compound  space group  system  theory  density of states within about 0.4 eV of the Fermi level [states/eV per atom]
Ni2Au2In  C2/c, No. 15  Pb(In), 1 in every 6 substituted  HSE06  0.389
NbAu2  P6/mmm, No. 191  Ti(Nb), 1 in every 9 substituted  r2SCAN  0.345
Y6As5Bi  C2/m, No. 12  -  PBEsol  0.142
Y2Sn3Sb  I41/amd, No. 141  In(Sn) (12-fold site), 1 in every 12 substituted  r2SCAN  0.375